Calculated properties

compound	symmetry	system	functional	remark	result
InGaWO6	P-421m, No. 113	(100) surface, 9.4 Å film	DFT-PBEsol	-	ionization potential 7.44 eV
Y4N2Te3	C2/m, No. 12	-	HSEsol	-	calculated minimum direct energy gap 1.823 eV
Ti3Cr2C2N3	R-3m, No. 166	neutral C vacancy, 40-atom cell, from the pure elements	r2SCAN+rVV10	doubtful: it includes the strain energy of another functional's geometry	energy of formation 1.28 eV
La2Rh4AlGe3	P-4m2	-	r2SCAN+D3(BJ)-ATM+SOC	-	DOS within ~0.4 eV of EF 0.603 states/eV per atom
trirutile-type NiTa2O6	-	Rh dopant on a Ni site, 1 in 4	DFT-r2SCAN	-	lattice parameter a 4.748 Å; lattice constant c 9.099 Å; ⟨dNN⟩ (dopant site, 6-fold coordination) 2.083 Å; volumetric strain based on volume per atom 0.681 %
LaSc2Al2	P4/mbm	-	SevenNet-l3i5 (machine-learned potential)	-	compression modulus 61 GPa
FeCoPt	P-6m2	(11-20) surface, 10.2 Å film	AM05	-	calculated E_gap 0.00 eV
SrAgCu	-	slab cut parallel to the (11-20) plane, about 11 Å thick	BLYP	doubtful	DOS within ~0.2 eV of EF 0.373 states/eV per atom
Na2Li2SrP2	R-3m, No. 166	-	DFT-PBEsol	-	calculated largest gap near EF 1.046 eV; calculated occupied-unoccupied gap 1.046 eV
Cs2PbF2Cl2	I4/mmm, No. 139	(100) surface, 7.3 Å film	r2SCAN+SOC	-	calculated E_gap 3.31 eV
Na2Ge3P3	P-1, No. 2	Ba dopant on a Na site (12-fold site), 1 in 8	DFT-HSE06	-	substitution energy E_sub -0.28 eV
InGa4NAs4	Cm, No. 8	(010) surface, 7.8 Å film	DFT-PBEsol	-	ionization potential 5.09 eV
MgIn2Po4	I-42m, No. 121	-	DFT-PBEsol	-	formation energy per atom -0.25 eV per atom
BaV3O8	P21/m, No. 11	-	PBE0	-	calculated occupied-unoccupied gap 3.578 eV; maximum atom-resolved spin moment 0.763 μB
In3Al2N4As	R3m, No. 160	(11-20) surface, 5.3 Å film	HSEsol	-	electron affinity (EA) 4.42 eV
CaRh2GaGe	I4mm, No. 107	(100) surface, 8.3 Å film	DFT-r2SCAN	-	E_vac − EF 4.15 eV